First-principles data

Calculations on MnPtPdNi (space group Pmmm) (+1.8% shear strain between [001] and [100]) with GGA-PBEsol yield a magnetic moment of 1.14 μB per atom.

With GGA-PBEsol, we obtain for monoclinic ordered Co3As0.5P0.5 (space group C2, No. 5) (biaxially strained by -0.5% in the (010) plane) a magnetic moment of 0.70 μB per atom.

Calculations on trigonal Pt3Se8V (space group P-3m1, No. 164) (uniaxial strain ∥ [1-100]: -1%) with PBE+D3(BJ) yield a magnetic moment of 0.14 μB per atom.

Calculations on a nanosheet of MnPTe3 with HSEsol yield a magnetic moment of 0.20 μB per atom.